Calculated properties

Q: What does DFT (r2SCAN) give for C at the Ge position in germanium disulfide (I4̄2d, No. 122) (sublattice concentration 1/10)?
A: The substitution energy E_sub is 3.1 eV.

Q: What does MACE-MPA-0 (machine-learned potential) give for Cd at the Ga position in GaCu₂AuTe₄ (I4̄2m, No. 121) (sublattice concentration 1/4)?
A: The substitution energy E_sub is 0.6 eV.

Task: estimate the PET-OMat-S (machine-learned potential) result for Sc substituting for Ta in Zr2TaMoC4 (P1) (1 in 4).
Answer: substitution energy E_sub -0.2 eV

Task: estimate the r2SCAN+D3(BJ)-ATM result for Ga at the Al position in Al₂CuZr (P4/mmm, No. 123) (sublattice concentration 1/16).
Answer: substitution energy E_sub -0.1 eV

Task: estimate the DFT-PBEsol result for Sb at the Pb position (site 2 of 3) in Pb₄SeTe₃ (Pmmm, No. 47) (sublattice concentration 1/16) (remark: doubtful).
Answer: substitution energy E_sub 0.9 eV

Q: What does PET-OMat-S (machine-learned potential) give for Bi substituting for Ta in CuAl2-type Ta2Ni (I4/mcm) (1 in 16)?
A: The substitution energy E_sub is 1.6 eV.

Task: estimate the DFT-PBEsol result for C at the N position (site 2 of 3) in alpha-triphosphorus pentanitride (C2/c, No. 15) (sublattice concentration 1/20).
Answer: substitution energy E_sub 3.9 eV

Task: estimate the DFT (LDA) result for Li at the Zn position (site 1 of 5) in Zn₅Mg₃Se₄Te₄ (Pm, No. 6) (sublattice concentration 1/10) (remark: doubtful: it includes the strain energy of another functional's geometry).
Answer: substitution energy E_sub -0.4 eV

Q: What does hybrid DFT (HSE06) give for Al at the B position (4-fold site) in potassium octahydrotriborate (P2₁/m, No. 11) (sublattice concentration 1/12)?
A: The substitution energy E_sub is 0.5 eV.

Task: estimate the DFT (r2SCAN) result for In at the Zn position (next to 3 Se and 1 Te) in Zn₃Se₂Te (C222, No. 21) (sublattice concentration 1/12).
Answer: substitution energy E_sub 1.4 eV

Task: estimate the DFT (LDA) result for Sb substituting for S (next to 3 Re) in TaRe3S4Te4 (R3m) (1 in 16) (remark: doubtful: it includes the strain energy of another functional's geometry).
Answer: substitution energy E_sub 1.9 eV

Q: What does DFT (r2SCAN) give for Mn at the Co position in AlCo₄Fe₃ (P4/mmm, No. 123) (sublattice concentration 1/16) (remark: doubtful: it includes the strain energy of another functional's geometry)?
A: The substitution energy E_sub is 1.2 eV.

Q: What does r2SCAN-L give for Cu at the Mg position (4-fold site) in magnesium orthosilicate (Cmc2₁, No. 36) (sublattice concentration 1/20) (remark: doubtful: it includes the strain energy of another functional's geometry)?
A: The substitution energy E_sub is 4.5 eV.

Task: estimate the PET-OMAD-S (machine-learned potential) result for Cu at the Ag position (next to 12 Ag) in Ag₇Ni (Fm3̄m, No. 225) (sublattice concentration 1/28).
Answer: substitution energy E_sub 0.2 eV

Task: estimate the TM result for Bi at the Pt position in PtBaK₂O₄ (I4̄m2, No. 119) (sublattice concentration 1/4) (remark: doubtful: it includes the strain energy of another functional's geometry).
Answer: substitution energy E_sub -0.5 eV

Task: estimate the DFT (r2SCAN) result for Ga substituting for Al (site 2 of 3) in FeAl6 (Cmcm) (1 in 24).
Answer: substitution energy E_sub 0.2 eV

Task: estimate the vdW-DF-cx result for Ta at the Cr position in C15 Cr₂Nb (Fd3̄m, No. 227) (sublattice concentration 1/16) (remark: doubtful: it includes the strain energy of another functional's geometry).
Answer: substitution energy E_sub 0.4 eV

Task: estimate the DFT (r2SCAN) result for Mo at the Mg position in magnesium acetylide (P4₂/mnm, No. 136) (sublattice concentration 1/16).
Answer: substitution energy E_sub 2.2 eV

Task: estimate the SevenNet-0 (machine-learned potential) result for Co substituting for Cu in LaScCu4 (Cmmm) (1 in 16).
Answer: substitution energy E_sub 0.1 eV

Task: estimate the optB88-vdW result for Cr substituting for Ta (site 1 of 2) in 6R-TaSe2 (R3m) (1 in 8) (remark: doubtful: it includes the strain energy of another functional's geometry).
Answer: substitution energy E_sub 0.8 eV

Q: What does DFT-PBEsol give for S at the C position in RhTi₂C (R3̄m, No. 166) (sublattice concentration 1/7)?
A: The substitution energy E_sub is -0.2 eV.

Q: What does DFT (r2SCAN) give for Co at the W position (site 1 of 2) in monoclinic tungsten trioxide (P2₁/c, No. 14) (sublattice concentration 1/8) (remark: doubtful: it includes the strain energy of another functional's geometry)?
A: The substitution energy E_sub is 9.2 eV.

Task: estimate the MACE-MPA-0 (machine-learned potential) result for Sb substituting for Sn (site 2 of 2) in ZrTaSn2S8 (P2/m) (1 in 4) (remark: doubtful: it includes the strain energy of another functional's geometry).
Answer: substitution energy E_sub 0.9 eV

Task: estimate the DFT (LDA) result for In at the Sn position (next to 6 S) in Sn₅S₆Se₄ (Cm, No. 8) (sublattice concentration 1/10).
Answer: substitution energy E_sub 0.2 eV